First-principles data

| Compound | System | Functional | Remark | Hf 4f7/2 chemical shift referenced to the hafnium atom bonded to 4 Cl in the free HfCl4 molecule [eV] |
|---|---|---|---|---|
| 4H-SiC(0001), with one H on each top Si atom | Hf atom (in Cl3Hf; bonded to 3 Cl, and to Si of the surface) of the adsorbed product of the step Si-H* + HfCl4 → Si-HfCl3* + HCl, coverage 1.02 per nm² | HSE06 ΔSCF on r2SCAN+rVV10 geometries | not checked against measurements; the product may have lower forms; less sure for a transition metal in a compound | -2.01 |